DFT results

Q: What does LAK on r2SCAN geometries give for an O atom (bonded to 3 Ga; 2.46 Å from the defect) at an O vacancy holding two H (charge 0; as two H on metals; the missing O was bonded to 3 Ga; nearest metals Ga at 1.9 Å, Ga at 2.0 Å, Ga at 2.4 Å, Ga at 3.3 Å and Ga at 3.4 Å) in amorphous GaZnO_x (Ga/Zn = 2/1) (remark: such values missed their lab check; a learned potential made the glass; the sign means little, as η is near 1)?
A: The ¹⁷O quadrupole coupling C_Q (eQV_zz/h) is 4.19 MHz.

Task: estimate the HSE06 on r2SCAN geometries result for an O atom (bonded to 1 In, 1 Ga and 2 Zn; 3.57 Å from the defect) at interstitial H (charge -1; as H on metal; nearest metals Zn at 1.6 Å, Zn at 2.6 Å, Ga at 2.7 Å, Zn at 3.1 Å and In at 3.1 Å) in low-density a-InGaZnO4 (ρ = 5.24 g/cm³) (remark: such values missed their lab check; a learned potential made the glass; usually not the lowest form at this charge).
Answer: ¹⁷O quadrupole coupling C_Q (eQV_zz/h) -2.67 MHz

Q: What does r²SCAN give for an O atom (bonded to 1 Ga and 2 Zn; 3.27 Å from the defect) at an O vacancy (charge +2; the missing O was bonded to 2 Ga and 2 Zn; nearest metals Ga at 2.1 Å, Zn at 2.4 Å, Zn at 2.8 Å, Ga at 3.0 Å and Zn at 3.4 Å) in amorphous GaZnO_x (Ga/Zn = 1/2) (remark: such values missed their lab check; a learned potential made the glass; includes a lasting rearrangement of the glass)?
A: The ¹⁷O quadrupole coupling C_Q (eQV_zz/h) is 5.28 MHz and the η (EFG) is 0.76.

Task: estimate the r2SCAN with semicore states result for an O atom (bonded to 1 In, 1 Ga and 1 Zn at 1.82 to 2.08 Å) in amorphous In-Ga-Zn oxide (In:Ga:Zn = 2:2:1) (defect-free, quenched sample 5) (remark: such values missed their lab check; a learned potential made the glass).
Answer: ¹⁷O quadrupole coupling C_Q (eQV_zz/h) 4.95 MHz

Task: estimate the LAK on r2SCAN geometries result for an O atom (bonded to 3 Zn; to 1 In and 3 Zn without the defect; 1.59 Å from the defect) at interstitial H (charge -1; as a hydroxyl; nearest metals In at 2.5 Å, Zn at 2.7 Å, Zn at 2.7 Å, Zn at 2.7 Å and Zn at 2.7 Å) in non-crystalline In–Ga–Zn oxide with [In]:[Ga]:[Zn] = 1:1:4 (remark: such values missed their lab check; a learned potential made the glass; metals trap two of the electrons, and in HSE06 such forms are almost never as stable as charge +1; includes a lasting rearrangement of the glass).
Answer: ¹⁷O quadrupole coupling C_Q (eQV_zz/h) 2.70 MHz

Task: estimate the LAK on r2SCAN geometries result for an O atom (bonded to 2 In and 2 Zn; 2.88 Å from the defect) at an O vacancy (charge +2; the missing O was bonded to 2 In and 1 Zn; nearest metals In at 2.2 Å, Zn at 2.4 Å, In at 2.4 Å, In at 3.1 Å and Zn at 3.2 Å) in non-crystalline In–Ga–Zn oxide with [In]:[Ga]:[Zn] = 2:1:1 (remark: such values missed their lab check; a learned potential made the glass).
Answer: ¹⁷O quadrupole coupling C_Q (eQV_zz/h) -2.34 MHz

Task: estimate the HSE06 on r2SCAN geometries result for an O atom (bonded to 3 In and 1 Zn; 3.09 Å from the defect) at an O vacancy (charge +2; the missing O was bonded to 3 In; nearest metals In at 2.5 Å, In at 2.5 Å, In at 2.5 Å, In at 3.3 Å and Zn at 3.4 Å) in non-crystalline In–Ga–Zn oxide with [In]:[Ga]:[Zn] = 2:1:2 (remark: such values missed their lab check; a learned potential made the glass; includes a lasting rearrangement of the glass).
Answer: ¹⁷O quadrupole coupling C_Q (eQV_zz/h) 2.28 MHz

Task: estimate the LAK on r2SCAN geometries result for an O atom (bonded to 4 In and 1 Zn; 3.47 Å from the defect) at an O vacancy holding one H (charge -1; as H on metal; the missing O was bonded to 3 In; nearest metals In at 1.9 Å, In at 2.0 Å, In at 2.4 Å, In at 2.7 Å and Zn at 4.0 Å) in amorphous InZnO_x (In/Zn = 5/1) (remark: such values missed their lab check; a learned potential made the glass; the structure isn't a minimum in HSE06; it may ionize in a larger cell; metals trap two of the electrons, and in HSE06 such forms are almost never as stable as charge +1; the sign means little, as η is near 1).
Answer: ¹⁷O quadrupole coupling C_Q (eQV_zz/h) 1.29 MHz

Task: estimate the r²SCAN result for an O atom (bonded to 1 Ga and 2 Zn; to 1 Ga and 3 Zn without the defect; 2.76 Å from the defect) at interstitial H (charge -1; as a hydroxyl; nearest metals Ga at 2.5 Å, Ga at 2.5 Å, Zn at 2.5 Å, Zn at 2.6 Å and Zn at 2.8 Å) in amorphous GaZnO_x (Ga/Zn = 1/1) (remark: such values missed their lab check; a learned potential made the glass; metals trap two of the electrons, and in HSE06 such forms are almost never as stable as charge +1).
Answer: ¹⁷O quadrupole coupling C_Q (eQV_zz/h) 4.99 MHz and η (EFG) 0.29

Q: What does LAK on r2SCAN geometries give for an O atom (bonded to 4 In at 2.13 to 2.35 Å) in non-crystalline In–Ga–Zn oxide with [In]:[Ga]:[Zn] = 5:1:6 (no defects, quench #2) (remark: such values missed their lab check; a learned potential made the glass)?
A: The ¹⁷O quadrupole coupling C_Q (eQV_zz/h) is -0.91 MHz.

Task: estimate the HSE06 on r2SCAN geometries result for an O atom (bonded to 3 Ga at 1.78 to 1.93 Å) in Ga2O3 (amorphous) (no defects, quench #2) (remark: such values missed their lab check; a learned potential made the glass).
Answer: ¹⁷O quadrupole coupling C_Q (eQV_zz/h) 5.46 MHz

Q: What does HSE06 on r2SCAN geometries give for an O atom (bonded to 2 In and 2 Ga; 3.54 Å from the defect) at interstitial H (charge -1; as a hydroxyl; nearest metals In at 2.6 Å, In at 2.7 Å, In at 2.7 Å, In at 2.8 Å and In at 2.9 Å) in amorphous In-Ga-Zn oxide (In:Ga:Zn = 10:1:1) (remark: such values missed their lab check; a learned potential made the glass; it may ionize in a larger cell; metals trap two of the electrons, and in HSE06 such forms are almost never as stable as charge +1)?
A: The ¹⁷O quadrupole coupling C_Q (eQV_zz/h) is 1.77 MHz.

Task: estimate the LAK on r2SCAN geometries result for an O atom (bonded to 2 In, 1 Ga and 1 Zn at 1.84 to 2.47 Å) in non-crystalline In–Ga–Zn oxide with [In]:[Ga]:[Zn] = 1:2:1 (no defects, quench #3) (remark: such values missed their lab check; a learned potential made the glass; the sign means little, as η is near 1).
Answer: ¹⁷O quadrupole coupling C_Q (eQV_zz/h) -2.73 MHz

Task: estimate the r²SCAN result for an O atom (bonded to 2 In and 1 Ga; to 2 In and 2 Ga without the defect; 3.42 Å from the defect) at an O vacancy (charge +2; the missing O was bonded to 1 In and 2 Ga; nearest metals In at 1.9 Å, Ga at 2.0 Å, Ga at 2.1 Å, In at 3.3 Å and In at 3.4 Å) in amorphous In-Ga oxide (In:Ga = 1:2) (remark: such values missed their lab check; a learned potential made the glass; includes a lasting rearrangement of the glass).
Answer: ¹⁷O quadrupole coupling C_Q (eQV_zz/h) 3.64 MHz and η (EFG) 0.25

Q: What does HSE06 on r2SCAN geometries give for an O atom (bonded to 3 In; to 4 In without the defect; 2.20 Å from the defect) at an O vacancy (charge 0; the missing O was bonded to 3 In and 1 Zn; nearest metals Zn at 1.6 Å, In at 1.9 Å, In at 2.5 Å, In at 2.9 Å and In at 3.1 Å) in non-crystalline In–Ga–Zn oxide with [In]:[Ga]:[Zn] = 3:1:2 (remark: such values missed their lab check; a learned potential made the glass; it may ionize in a larger cell)?
A: The ¹⁷O quadrupole coupling C_Q (eQV_zz/h) is 4.92 MHz.

Task: estimate the r²SCAN result for an O atom (bonded to 3 Ga; 3.41 Å from the defect) at interstitial H (charge -1; as a hydroxyl; nearest metals Ga at 2.4 Å, Ga at 2.4 Å, Ga at 2.5 Å, In at 2.7 Å and In at 2.9 Å) in non-crystalline In–Ga–Zn oxide with [In]:[Ga]:[Zn] = 1:4:1 (remark: such values missed their lab check; a learned potential made the glass; metals trap two of the electrons, and in HSE06 such forms are almost never as stable as charge +1; includes a lasting rearrangement of the glass).
Answer: ¹⁷O quadrupole coupling C_Q (eQV_zz/h) 4.43 MHz and η (EFG) 0.72